HfO2 (Pca21), N on O's site, on the O site with 3 Hf neighbours at a mean 2.10 Å, net spin 0 μB at charge +3 and 1 μB at charge +2 | r²SCAN (remark: it has rearranged away from the named sites; one vibration describes it poorly; such values missed their lab check) | energy of the effective phonon mode at charge +3, 1D configuration coordinate for the +3/+2 transition 64 meV | Huang–Rhys factor for lattice relaxation after the charge-state change +3 → +2, evaluated in charge state +2 110 | energy of the effective phonon mode at charge +2, 1D configuration coordinate for the +3/+2 transition 33 meV
quartz (O2Si) (P3221, #154), interstitial B, spin-polarized, total moment 1 μB at charge state +2 and 0 μB at charge state +1, not the lowest-energy structure but a metastable one at charge state +2 | r²SCAN (remark: one charge is never the lowest (negative U); such values missed their lab check) | energy of the effective phonon mode at charge +2, 1D configuration coordinate for the +2/+1 transition 29 meV | ΔE_rel at q = +1, initial geometry q = +2 2.33 eV | Huang–Rhys factor for lattice relaxation after the charge-state change +2 → +1, evaluated in charge state +1 53 | energy of the effective phonon mode at charge +1, 1D configuration coordinate for the +2/+1 transition 40 meV | luminescence band width at 0 K for capture of an electron by the defect with charge +2 0.77 eV
corundum (Al2O3), In substitutional on Al, total magnetic moment 1 μB for q = +1 and 0 μB for q = 0 | HISS (remark: such values missed their lab check) | energy of the effective phonon mode at charge +1, 1D configuration coordinate for the +1/0 transition 52 meV | ΔE_rel at q = 0, initial geometry q = +1 1.61 eV | Huang–Rhys factor for lattice relaxation after the charge-state change +1 → 0, evaluated in charge state 0 24 | energy of the effective phonon mode at charge 0, 1D configuration coordinate for the +1/0 transition 59 meV | luminescence band width at 0 K for capture of an electron by the defect with charge +1 0.80 eV
beta-N4Si3, Mg–Hf defect pair (Mg_Si–Hf_Si), spin-polarized, total moment 1 μB at charge state +1 and 0 μB at charge state 0, not the lowest-energy structure but a metastable one at charge state 0 | HISS (remark: such values missed their lab check) | energy of the effective phonon mode at charge +1, 1D configuration coordinate for the +1/0 transition 61 meV | ΔE_rel at q = 0, initial geometry q = +1 1.04 eV | Huang–Rhys factor for lattice relaxation after the charge-state change +1 → 0, evaluated in charge state 0 14 | energy of the effective phonon mode at charge 0, 1D configuration coordinate for the +1/0 transition 68 meV | luminescence band width at 0 K for capture of an electron by the defect with charge +1 0.67 eV
tetragonal O3SrTi, Ti monovacancy, spin-polarized, total moment 1 μB at charge state -1 and 0 μB at charge state -2, not the lowest-energy structure but a metastable one at charge state -1 | HSE06 (remark: one charge is never the lowest (negative U); depends on the cell's size; may include a distortion of the host itself; such values missed their lab check) | energy of the effective phonon mode at charge -1, 1D configuration coordinate for the -1/-2 transition 30 meV | ΔE_rel at q = -2, initial geometry q = -1 1.74 eV | Huang–Rhys factor for lattice relaxation after the charge-state change -1 → -2, evaluated in charge state -2 45 | energy of the effective phonon mode at charge -2, 1D configuration coordinate for the -1/-2 transition 34 meV | luminescence band width at 0 K for capture of an electron by the defect with charge -1 0.65 eV
diamond (C), Al-vacancy complex (V_C–Al_C), total magnetic moment 1 μB for q = -2 and 0 μB for q = -3 | r²SCAN (remark: an unsure charge correction; such values missed their lab check) | energy of the effective phonon mode at charge -2, 1D configuration coordinate for the -2/-3 transition 92 meV | ΔE_rel at q = -3, initial geometry q = -2 0.03 eV | Huang–Rhys factor for lattice relaxation after the charge-state change -2 → -3, evaluated in charge state -3 0.33 | energy of the effective phonon mode at charge -3, 1D configuration coordinate for the -2/-3 transition 98 meV | luminescence band width at 0 K for capture of an electron by the defect with charge -2 0.14 eV
AsGa, Au substitutional on Ga, total magnetic moment 3 μB for q = +1 and 2 μB for q = 0 | r²SCAN (remark: the spin is unsure; one charge would lose its carrier to a band; such values missed their lab check) | energy of the effective phonon mode at charge +1, 1D configuration coordinate for the +1/0 transition 10 meV | ΔE_rel at q = 0, initial geometry q = +1 0.12 eV | Huang–Rhys factor for lattice relaxation after the charge-state change +1 → 0, evaluated in charge state 0 9.8 | energy of the effective phonon mode at charge 0, 1D configuration coordinate for the +1/0 transition 11 meV | luminescence band width at 0 K for capture of an electron by the defect with charge +1 0.09 eV
GaInO4Zn (P2/m, #10), vacancy–Mg defect pair (V_Zn–Mg_Zn), ordered cations, spin moment of 1 μB in the +1 charge state and 0 μB in the 0 charge state | r²SCAN (remark: one charge is never the lowest (negative U); the spin is unsure; such values missed their lab check) | energy of the effective phonon mode at charge +1, 1D configuration coordinate for the +1/0 transition 24 meV | ΔE_rel at q = 0, initial geometry q = +1 1.30 eV | Huang–Rhys factor for lattice relaxation after the charge-state change +1 → 0, evaluated in charge state 0 42 | energy of the effective phonon mode at charge 0, 1D configuration coordinate for the +1/0 transition 27 meV
CdTe, Te interstitial, total magnetic moment 0 μB for q = +2 and 1 μB for q = +1 | HSE06 (remark: the same atoms are lower as another defect; one vibration describes it poorly; such values missed their lab check) | energy of the effective phonon mode at charge +2, 1D configuration coordinate for the +2/+1 transition 12 meV | Huang–Rhys factor for lattice relaxation after the charge-state change +2 → +1, evaluated in charge state +1 110 | energy of the effective phonon mode at charge +1, 1D configuration coordinate for the +2/+1 transition 12 meV
monoclinic O2Zr, La substitutional on Zr, total magnetic moment 2 μB for q = +1 and 1 μB for q = 0 | DD-r²SCAN (remark: the same atoms are lower as another defect; such values missed their lab check) | energy of the effective phonon mode at charge +1, 1D configuration coordinate for the +1/0 transition 37 meV | ΔE_rel at q = 0, initial geometry q = +1 1.48 eV | Huang–Rhys factor for lattice relaxation after the charge-state change +1 → 0, evaluated in charge state 0 35 | energy of the effective phonon mode at charge 0, 1D configuration coordinate for the +1/0 transition 38 meV | luminescence band width at 0 K for capture of an electron by the defect with charge +1 0.67 eV
TeZn, Zn monovacancy, total magnetic moment 1 μB for q = -1 and 0 μB for q = -2 | HISS (remark: such values missed their lab check) | energy of the effective phonon mode at charge -1, 1D configuration coordinate for the -1/-2 transition 9 meV | ΔE_rel at q = -2, initial geometry q = -1 0.27 eV | Huang–Rhys factor for lattice relaxation after the charge-state change -1 → -2, evaluated in charge state -2 23 | energy of the effective phonon mode at charge -2, 1D configuration coordinate for the -1/-2 transition 11 meV | luminescence band width at 0 K for capture of an electron by the defect with charge -1 0.14 eV
Si, Ga–B defect pair (Ga_Si–B_Si), total magnetic moment 0 μB for q = 0 and 1 μB for q = -1 | HSE06 (remark: the spin is unsure; such values missed their lab check) | energy of the effective phonon mode at charge 0, 1D configuration coordinate for the 0/-1 transition 13 meV | ΔE_rel at q = -1, initial geometry q = 0 0.41 eV | Huang–Rhys factor for lattice relaxation after the charge-state change 0 → -1, evaluated in charge state -1 21 | energy of the effective phonon mode at charge -1, 1D configuration coordinate for the 0/-1 transition 19 meV | luminescence band width at 0 K for capture of an electron by the defect with charge 0 0.16 eV
GaN, Ca–Be defect pair (Ca_Ga–Be_Ga), total magnetic moment 1 μB for q = +1 and 0 μB for q = 0 | r²SCAN (remark: one charge would lose its carrier to a band; such values missed their lab check) | energy of the effective phonon mode at charge +1, 1D configuration coordinate for the +1/0 transition 42 meV | ΔE_rel at q = 0, initial geometry q = +1 0.94 eV | Huang–Rhys factor for lattice relaxation after the charge-state change +1 → 0, evaluated in charge state 0 21 | energy of the effective phonon mode at charge 0, 1D configuration coordinate for the +1/0 transition 42 meV | luminescence band width at 0 K for capture of an electron by the defect with charge +1 0.54 eV